We ran PBEsol on ScV3N4 (Cmmm, orthorhombic) and found that its mass per unit volume is 5.866 g/cc, its mean nearest-neighbour (NN) spacing is 2.052 Å, its a is 5.889 Å, its unit cell dimension b is 8.309 Å, its length of lattice vector c is 2.937 Å and its mean distance d_avg of the 6 nearest atoms from the V site is 2.062 Å.
We ran r2SCAN on ordered Cs2Se0.5Te0.5 (P4/mmm, tetragonal) and found that its mass per unit volume is 3.712 g/cc, its mean nearest-neighbour (NN) spacing is 3.729 Å, its a is 6.140 Å, its length of lattice vector c is 8.759 Å and its mean distance d_avg of the 10 nearest atoms from the Cs site is 4.121 Å.
We ran PBEsol on FeCo2In4 (I4/mmm) (remark: doubtful) and found that its mass per unit volume is 9.025 g/cc, its mean nearest-neighbour (NN) spacing is 2.664 Å, its a is 6.127 Å, its length of lattice vector c is 6.204 Å and its mean distance d_avg of the 6 nearest atoms from the In site is 2.664 Å.
When VAgSi2 (P4/mmm, tetragonal) is calculated with r2SCAN, the mass per unit volume is 6.063 g/cc, the mean nearest-neighbour (NN) spacing is 2.617 Å, the a is 2.638 Å, the length of lattice vector c is 8.461 Å and the mean distance d_avg of the 12 nearest atoms from the Si site is 2.764 Å.